{"formula": "NiAuSnBi", "sg": "P3m1, #156", "xc": "HSE", "density of states within about 0.2 eV of the Fermi level [states/eV per atom]": 0.359, "mean Fermi velocity [10⁵ m/s]": 9.669}
{"formula": "NbCrN", "sg": "P4/nmm", "case": "Co substituting for Cr, 1 in 8", "xc": "r²SCAN", "remark": "doubtful", "density of states within about 0.4 eV of the Fermi level [states/eV per atom]": 0.401, "spin polarisation near the Fermi level [%]": 0.78, "net spin moment of the cell [μB]": 3.585, "largest spin moment on one atom [μB]": 1.725}